First-principles data

## MgTi2VO6 (space group R3, No. 146), evaluated at temperature T = 300 K
r2SCAN+U results
lattice thermal conductivity: 12 W/(m K)
isotopically pure lattice thermal conductivity: 12 W/(m K)
lattice thermal conductivity in 100 nm grains: 8.0 W/(m K)
lattice thermal diffusivity: 4.1 mm²/s
isochoric heat capacity: 3.00 MJ/(m³ K)
heat capacity weighted anharmonic linewidth percent of frequency: 1.3

## BiMn2O2(PO4) (space group Pnma, No. 62)
HSE06 results
electronic permittivity: 3.58
refractive index: 1.89
birefringence: 0.118
reflectance below the gap: 0.095
electronic polarisability: 14.6 Å³ per formula unit

## LaRh2O6 (space group P-31m, No. 162), evaluated at temperature T = 600 K
r2SCAN results
lattice thermal conductivity within one 100 nm grain (a): 3.1 W/(m K)
lattice thermal conductivity within one 100 nm grain (b): 3.1 W/(m K)
lattice thermal conductivity within one 100 nm grain (c): 1.9 W/(m K)

## LaNi2Al5 (space group Immm)
r2SCAN results
mean phonon frequency (La): 100 cm-1
mean phonon frequency (Ni): 195 cm-1
mean phonon frequency (Al): 266 cm-1